Formula & Space group & Theory & Energy above hull [meV/atom] & Cohesive energy [eV/atom] & Density [g/cm³] \\
\hline
Cu3P4S3Br3 & Pnma & DFT-r2SCAN & 14 & 3.26 & 3.51 \\
C9H16N3O5P & P-1 & r2SCAN+rVV10 & 174 & 4.59 & 1.57 \\